Calculated properties

TASK gives an O vacancy with added OH near the interface of SiO2 on Si0.75Ge0.25(001) strained to Si (0.3 Å from interface 1 on the Si₀.₇₅Ge₀.₂₅ side) (remark: one site in one model; shallow levels aren't counted; a lower structure may be missing) a stable defect charge at EF − EV = 0, with EV that of Si₀.₇₅Ge₀.₂₅ of 1 e and a stable defect charge state at EF = EC of Si₀.₇₅Ge₀.₂₅ of -1 e.
DFT-r2SCAN gives a Si vacancy near the interface of HfO2/SiO2 on Si0.75Ge0.25(001) strained to Si (3.1 Å into the Si0.75Ge0.25 from interface 1, the upper (001) face of Si0.75Ge0.25 against SiO2) (remark: one site in one model; shallow levels aren't counted; the defect moves or rebonds away from this site) a stable defect charge at EF − EV = 0, with EV that of Si₀.₇₅Ge₀.₂₅ of 0.00 e and a stable defect charge state at EF = EC of Si₀.₇₅Ge₀.₂₅ of -2 e.